Simulation summary

crystal  space group  system  functional  remark  result
HfZrO4  Pc  Hf-site W, polar orthorhombic phase, Hf and Zr in alternate (001) planes, charge -1, spin 3/2, about C1 symmetry, nucleus: O with 2 Zr at 2.01 to 2.14 Å and 1 W at 2.06 Å, 2.06 Å from the atom with the most spin  PBEsol on HSE06 geometries  the sign means little, as η is near 1  quadrupole coupling eQVzz/h of ¹⁷O -2.28 MHz
monoclinic HfO2  P21/c  Se on O's site, charge +1, spin 1/2, on the O site with 3 Hf at a mean 2.08 Å, about C1 symmetry, nucleus: O with 4 Hf at 2.13 to 2.32 Å, 2.93 Å from the atom with the most spin  r2SCAN on HSE06 geometries  this charge is never the stable one  quadrupole coupling eQVzz/h of ¹⁷O -0.99 MHz; net spin on the atom (in its Voronoi cell) 0.020 electrons
monoclinic ZrO2  P21/c  Mg on Zr's site next to N on O's site, charge 0, spin 1/2, on the O site with 3 Zr at a mean 2.09 Å, about C1 symmetry, nucleus: O with 1 N at 1.37 Å, 1 Mg at 2.16 Å and 1 Zr at 2.22 Å, 1.37 Å from the atom with the most spin  r2SCAN on HSE06 geometries  -  quadrupole coupling eQVzz/h of ¹⁷O -12.1 MHz; net spin on the atom (in its Voronoi cell) 0.184 electrons
theta-Al2O3  C2/m  vacancy-N pair (V_Al–N_O), charge +1, spin 1/2, on the Al site with 4 O at a mean 1.77 Å and the O site with 3 Al at a mean 1.83 Å, about C1 symmetry, nucleus: O with 3 Al at 1.74 to 1.90 Å, 2.63 Å from the atom with the most spin  r2SCAN on HSE06 geometries  -  quadrupole coupling eQVzz/h of ¹⁷O 2.98 MHz; net spin on the atom (in its Voronoi cell) 0.019 electrons
rutile TiO2  -  Ti-site Ir, charge +1, spin 1, about D2h symmetry, nucleus: O with 3 Ti at 1.88 to 1.99 Å, 5.39 Å from the atom with the most spin, mean of 4 alike  PBEsol on HSE06 geometries  the sign means little, as η is near 1  quadrupole coupling eQVzz/h of ¹⁷O 1.09 MHz
zircon-type HfSiO4  -  vacancy-Y pair (V_O–Y_Hf), charge 0, spin 1/2, about Cs symmetry, nucleus: O with 1 Si at 1.63 Å and 2 Hf at 2.11 to 2.31 Å, 3.29 Å from the atom with the most spin, mean of 2 alike  DFT-HSE06  this charge is never the stable one; the sign means little, as η is near 1  quadrupole coupling eQVzz/h of ¹⁷O -3.00 MHz; field-gradient asymmetry η 0.96
α-quartz GeO2  P3121  N on O's site next to Y on Ge's site, charge 0, spin 1, about C1 symmetry, nucleus: O with 2 Ge at 1.74 Å, 3.03 Å from the atom with the most spin  r2SCAN on HSE06 geometries  -  quadrupole coupling eQVzz/h of ¹⁷O -7.37 MHz; net spin on the atom (in its Voronoi cell) 0.013 electrons
rocksalt MgO  -  N-N pair (N_O–N_O), charge +1, spin 1/2, about D2h symmetry, nucleus: O with 6 Mg at 2.06 to 2.15 Å, 3.35 Å from the atom with the most spin, mean of 8 alike  r2SCAN on HSE06 geometries  this charge is never the stable one  quadrupole coupling eQVzz/h of ¹⁷O -0.71 MHz; net spin on the atom (in its Voronoi cell) 0.002 electrons
α-quartz SiO2  -  Hf-Ge pair (Hf_Si–Ge_Si), charge -1, spin 1/2, about C1 symmetry, nucleus: O with 1 Si at 1.59 Å and 1 Ge at 1.81 Å, 1.81 Å from the atom with the most spin  r2SCAN on HSE06 geometries  a lower, rearranged state exists  quadrupole coupling eQVzz/h of ¹⁷O -5.13 MHz; net spin on the atom (in its Voronoi cell) 0.045 electrons
tetragonal rutile SnO2  -  Sn-site Y, charge +1, spin 1, about C2v symmetry, nucleus: O with 2 Sn at 2.04 Å and 1 Y at 2.18 Å, 3.01 Å from the atom with the most spin, mean of 2 alike  r2SCAN on HSE06 geometries  the sign means little, as η is near 1  quadrupole coupling eQVzz/h of ¹⁷O 4.33 MHz
beta-Ga2O3  -  Cl-Ca pair (Cl_O–Ca_Ga), charge +1, spin 1/2, on the O site with 3 Ga at a mean 1.91 Å and the Ga site with 6 O at a mean 2.00 Å, about C1 symmetry, nucleus: O with 2 Ga at 1.91 to 2.07 Å and 1 Ca at 2.36 Å, with the most spin  r2SCAN on HSE06 geometries  -  quadrupole coupling eQVzz/h of ¹⁷O -11.5 MHz; net spin on the atom (in its Voronoi cell) 0.738 electrons
hexagonal La2O3  P-3m1  O-Ge pair (O_i–Ge_La), charge +2, spin 1/2, about C1 symmetry, nucleus: O with 4 La at 2.35 to 2.41 Å and 1 O at 2.57 Å, 2.57 Å from the atom with the most spin  DD-PBE0 on HSE06 geometries  the sign means little, as η is near 1  quadrupole coupling eQVzz/h of ¹⁷O -0.38 MHz